{"formula": "Ti₂Te", "sg": "P6₃/mmc", "xc": "PBEsol", "formation enthalpy [eV/atom]": -0.34}
{"formula": "YInSiGeO7", "sg": "P1", "xc": "HSE06", "theoretical density [g/cm3]": 4.859, "mean distance to the closest neighbouring atom [Å]": 1.767, "cell parameter a [Å]": 4.817, "length of lattice vector b [Å]": 5.559, "lattice parameter c [Å]": 5.622, "average distance from Ge to its 4 nearest neighbors [Å]": 1.742}
{"formula": "MoPt₃Al₂", "sg": "P4/mmm", "xc": "LDA", "near-Fermi-level density of states (DOS, window half-width ≈ 0.2 eV) [states/eV per atom]": 0.489}
{"formula": "Ga₄PN₃", "sg": "Pm3̄m", "xc": "MACE-MPA-0 (machine-learned potential)", "volume per atom [A^3/atom]": 11.8}
{"formula": "K4Ba4AsP3", "sg": "P-43m", "xc": "LDA", "remark": "doubtful: it includes the strain energy of another functional's geometry", "energy relative to the composition-weighted average of KBaP and KBaAs in their F4̄3m forms [meV per atom]": 0.992}
{"formula": "ScGaAu2O6", "sg": "P2/m", "xc": "r2SCAN", "volume per atom [A^3/atom]": 12.2}
{"formula": "Li₃H₂F", "sg": "P3̄m1", "xc": "PET-MAD-S 1.6 (machine-learned potential)", "bulk modulus [GPa]": 47}
{"formula": "HfTi₂IrAu₂Al₃", "sg": "Amm2", "xc": "HSE06", "theoretical band gap [eV]": 0.00}
{"formula": "Ba₂Ca₄HfO₈", "sg": "I4/mmm", "xc": "r2SCAN", "formation enthalpy [eV/atom]": -3.08}
{"formula": "LaCuS₂", "sg": "Pmma", "xc": "vdW-DF2", "remark": "without LO-TO splitting", "highest Γ-point phonon frequency [1/cm]": 359}
{"formula": "BaIn₂", "sg": "Imma", "case": "-1.5% isotropic strain within the (001) plane", "xc": "PBEsol", "frequency of the lowest Γ-point optical mode (negative values denote imaginary frequencies) [1/cm]": 61.36}
{"formula": "TaVPd2Si4", "sg": "P4/mmm", "xc": "LDA", "near-Fermi-level density of states (DOS, window half-width ≈ 0.2 eV) [states/eV per atom]": 0.535}
{"formula": "SnSiO₄", "sg": "I4̄", "xc": "rigid-ion Morse (force field)", "remark": "doubtful", "volume per atom [A^3/atom]": 22.5}
{"formula": "B₂AsSb", "sg": "R3m", "case": "under uniaxial strain of -3% in the [11̄00] direction", "xc": "PBEsol", "E_strain [meV per atom]": 11.14, "uniaxial normal stress (compression negative) [GPa]": -7.552}
{"formula": "AgCdAlSe₃", "sg": "Cm", "xc": "r2SCAN+D3(BJ)-ATM", "formation enthalpy [eV/atom]": -0.70}
{"formula": "InAsS", "sg": "P2₁/m", "case": "[100] axis strained by +2.4%, remaining dimensions unchanged", "xc": "BEEF-vdW", "theoretical band gap [eV]": 0.00}